compound; symmetry; system; theory; result
Lu0.5Zr0.5Ge2; No. 63; substitutionally disordered alloy; r2SCAN; "average first-neighbour Zr–Ge interatomic distance 2.93 Å; average first-neighbour Lu–Ge interatomic distance 2.95 Å"
Hf0.625Ti0.375O2; P21/c; random alloy; r2SCAN; "average first-neighbour Hf–O interatomic distance 2.13 Å; average first-neighbour Ti–O interatomic distance 2.07 Å"